First-principles data

r²SCAN gives Hf4Co (space group Cmcm) a shear modulus μ of 47 GPa and a Young's modulus E of 125 GPa.
HSE predicts that LaSiBO5 (space group P31) has a κph at 300 K along the most thermally conductive direction, from the BTE at the HSE06 level of 5.75 W/m·K.
r²SCAN+U gives the (100) surface of GdNiO2 (space group C2/m) an ionization potential (IP) of 3.42 eV.
DD-r²SCANH with spin-orbit coupling predicts that Cu2CdSiTe2S2 (space group Fmm2) has a smallest vertical gap relative to the band gap Eg, both from DD-r2SCANH of 0.05 eV.
r²SCAN predicts that SrMn2P2 (space group I4/mmm) has a phonon mean free path at 50% cumulative lattice thermal conductivity at 300 K (BTE, r2SCAN) of 17.5 nm and a 4-phonon to total scattering rate ratio for heat-carrying modes (phonon BTE, r2SCAN, 300 K) of 13.8 %.
r²SCAN+U predicts that VMo2O6 (space group Pmn2_1) has a highest magnetic moment on any atom of 1.10 Bohr magnetons, a saturation magnetization of 0.59 T, a magnitude of the spin polarisation of the Fermi-level density of states of 100 % and an energy of the lowest non-ferromagnetic order relative to the ferromagnetic state of 14 meV per magnetic atom.
r²SCAN+rVV10 predicts that Nb2VB6 (space group P6/mmm) has a current spin polarization (I_maj − I_min)/(I_maj + I_min) of 0.00 %, a root-mean-square band velocity at EF of 6.62 10⁵ m/s, an ωp,min over all directions of 6.12 eV, a resistivity scaling figure of merit ρ0 × λ of 7.6 10⁻¹⁶ Ω m², a product of bulk resistivity and mean free path along the most favourable axis of 6.9 10⁻¹⁶ Ω m² and a ρλ figure of merit along the least favorable axis of 9.6 10⁻¹⁶ Ω m².
DFT-LDA gives the (201) face of Ti2NbBi (space group P4_2/mmc) a WF of 4.11 eV.
r²SCAN+U with independent particles and HSE06's gap predicts that Pr2CuFeO6 (space group P2_1/c) (gap: HSE06, wavelength: 589, thickness: 30) has a difference in optical absorption threshold between polarizations of 0.01 eV, an α(589 nm) of 64.32 per μm, a theoretical maximum solar cell efficiency for a film 30 nm thick of 15.4 % and an independent-particle electronic dielectric constant of 8.00.
r²SCAN+U gives Ba2ZnGe2O7 (space group P-42_1m) a V/N of 16.2 Å^3/atom.
r²SCAN gives CuGaSnS4 (space group I-4) a ρ of 4.10 g cm⁻³, an energy above the lowest-energy combination of other phases of 32 meV/atom and a cohesive energy of 3.70 eV per atom.
r²SCAN gives the (001) face of Hf4WN4 (space group I4/m) a WF of 2.93 eV.
r²SCAN predicts that K2SrP4O12 (space group I-4) has a total magnetic moment per atom of 0.00 μB per atom.
Measurements on SrMoO4 (I41/a) find a static permittivity of 9.49 (ceramic, microwave frequency). HSE gives SrMoO4 (space group C2/m) an ε(0) of 6.6.
HSEsol gives Tl3Cu3Ta2S8 (space group C2) a calculated direct band gap of 3.00 eV, a ρ of 6.02 g cm⁻³ and an energy above the lowest-energy combination of other phases of -5 meV/atom.
HSE06 with spin-orbit coupling where it matters, at 300 K predicts that GaS (space group R-3m) has a density of states effective mass of holes calculated with the HSE06 hybrid functional of 1.09 m_e.